DFT results

(112̄0) Al₄C₂Si surface (space group R3̄m), 8.9 Å thick film; r2SCAN meta-GGA (remark: doubtful: it includes the strain energy of another functional's geometry); surface energy: 1.21 J/m²
(010) Ga surface (space group Cmce), 11.7 Å thick film; r2SCAN meta-GGA (remark: doubtful: it includes the strain energy of another functional's geometry); surface energy: 1.10 J/m²; vs observed: Ga (Cmce): mean surface energy = 0.77 J/m² (293 K)